First-principles data

Crystal; Case; Theory; Remark; Result
freestanding (-111)-oriented monoclinic ZrO2 (P21/c) thin film with a thickness of 5 cation layers; in-plane lattice constants optimized, areas taken before relaxation, unpassivated; one-shot HSE06 on r2SCAN+rVV10 orbitals and geometries; not checked against measurements; "surface energy (mean of both faces) 1.0 J/m²; energy with respect to the bulk monoclinic (P21/c) phase 279.7 meV per cation"
isolated slab with 6 metal-atom layers built from bulk ferroelectric Pca21 Hf0.5Zr0.5O2 in the (001) orientation; P ∥ c, alt. Hf/Zr planes, F⁻ ads. on (+) face, H⁺ ads. on (−) face, 1 each per 26 Å²; one-shot HSE06 on r2SCAN+rVV10 orbitals and geometries; not checked against measurements; "surface energy (mean of both faces, relative to the crystal and free HF at 0 K) 1.1 J/m²; excess energy over the bulk monoclinic (P21/c) polymorph and free HF molecules at 0 K 374.6 meV per cation; E_rel of the parent crystal (reference: bulk monoclinic P21/c) 66.7 meV per cation"